DFT results

r²SCAN run on tetragonal (P42/nmc) HfO2 with V on 12.5% of the cation sites and compensating vacancies on 3.12% of the cation sites, stress-free, one quasi-random Hf27V4O64 cell (remark: not checked against measurements; the tetragonal cell is distorted, and is tetragonal only on average) finished: shortest pseudocubic lattice parameter = 5.039 Å, intermediate-length cell edge in the pseudocubic setting = 5.049 Å, longest edge of the pseudocubic cell = 5.254 Å
ωB97X-D3(BJ) run on the transition state of the gas-phase reaction Hf(CH3O)3Cp + SiH(OSiH3)3 → Hf(Si(OSiH3)3)(CH3O)2Cp + CH3OH, singlet path; second reactant: a molecular model of a hydride; surface modeled: silica finished: H···O separation in the nascent bond = 1.20 Å, Mayer bond order of the incipient H···O bond = 0.41
r²SCAN run on diamond cubic Si (space group Fd-3m), Cl migration by the interstitial mechanism, path: the lowest for long-range travel, charge +1 (remark: this method missed its lab check) finished: diffusion barrier at -1.5% volume change under isotropic (hydrostatic) strain = 1.872 eV, diffusion barrier at +1.5% volume change under isotropic (hydrostatic) strain = 1.823 eV, migration energy at -2% biaxial strain in the (001) plane for the most favorable orientation = 1.717 eV, migration energy at +2% biaxial strain in the (001) plane for the most favorable orientation = 1.716 eV, migration energy at -1% strain under uniaxial stress along [110], most favorable orientation = 1.867 eV, migration energy at +1% strain under uniaxial stress along [110], most favorable orientation = 1.869 eV
rev-vdW-DF2 run on hydroxylated m-HfO2(-111) (2.3 terminal OH and 2.3 μ-OH per nm²), band of the O-H stretch of hydrogen-bonded OH bonded to two Hf (3 modes per cell) at the reacting site before the step O-H* + HfI4 → O-HfI3* + HI, A_cell = 1.3 nm² (remark: such values missed their lab check in r2SCAN+rVV10) finished: intensity-weighted band center in the harmonic approximation = 2946 cm-1
HSE06 run on 3R-MoS2 (space group R3m), Zn on Mo's site finished: shortest Zn–S bond length, q = -3 = 2.45 Å, Zn displacement from the ideal lattice site, charge state -3 = 0.02 Å
r²SCAN run on S replacing Si at the (112)[1-10] STGB in C11b MoSi2, Γ = 1/0.82 atoms/nm² (remark: not checked against measurements) finished: ΔE_seg for the lowest-energy segregation site, bulk MoSi2 substitutional reference (negative = attractive) = -1.11 eV
scalar-relativistic MP2 run on pair of neutral Te and W atoms in vacuum, for the lowest-energy unrestricted determinant found (remark: unlike r2SCAN's) finished: excess of α over β electrons at an interatomic distance of 1.6 Å = 2, excess of α over β electrons at an interatomic distance of 1.8 Å = 2
r²SCAN run on InGaZnO4 in the amorphous state, O atom (bonded to 1 Ga and 2 Zn; to 1 Ga and 3 Zn without the defect; 2.83 Å from the defect) at interstitial H (charge -1; as H on metal; nearest metals Ga at 1.6 Å, Zn at 1.8 Å, Zn at 2.9 Å, Ga at 3.1 Å and Zn at 3.5 Å) (remark: not checked against measurements; a learned potential made the glass; usually not the lowest form at this charge; includes a lasting rearrangement of the glass; without the cell's charged background, about 0.2 eV higher per unit of positive charge; with the core hole its sign may differ) finished: initial-state O 1s core-level shift (CLS) from the mean O binding energy in the defect-free film = -0.34 eV, change in the atom's initial-state O 1s binding energy on introducing the defect = -0.52 eV
binary-encounter-Bethe (BEB) theory on Hartree-Fock orbitals with an ωB97M-V threshold run on gaseous TaCl2(OH), name: dichloro(hydroxo)tantalum (remark: not checked against measurements; Hartree-Fock's electronic state may differ from DFT's; a ground state's spin is unsure; spin-contaminated) finished: maximum total electron-impact ionization cross section = 12.8 Å², energy of the electron-impact ionisation cross-section maximum = 72 eV
r2SCAN+rVV10//rev-vdW-DF2 run on reaction Co(acac)2(g) + 2 SiH3Cl(g) → CoSi2(s) + 3 C2H2(g) + 4 CO(g) + 6 H2(g) + 2 HCl(g), acac: acetylacetonate (remark: this method missed its lab check, putting depositions too far uphill) finished: ZPE-uncorrected reaction energy (electronic energies only) = 14.59 eV, reaction free energy at 200 °C with each gas at 1 bar = 5.10 eV, reaction free energy at 300 °C with each gas at 1 bar = 3.43 eV, reaction free energy at 400 °C with each gas at 1 bar = 1.75 eV
RPBE on r2SCAN+rVV10 geometries run on one niobium atom on an unsupported 1T-phase PtSe2 monolayer with one selenium vacancy on the upper side (remark: the same calculation in r2SCAN+rVV10 missed its lab check; a lower state that displaces an atom of the sheet isn't counted) finished: Eb at the lowest-energy site, relative to the free atom (positive = bound) = 5.34 eV
HSE06 run on low quartz (SiO2), Pt interstitial defect, charge -1, spin 1/2, about C1 symmetry, nucleus: O with 2 Si at 1.61 to 1.72 Å, 2.84 Å from the atom with the most spin (remark: this charge is never the stable one) finished: local p-channel spin population (PAW-sphere projection) = 0.036 electrons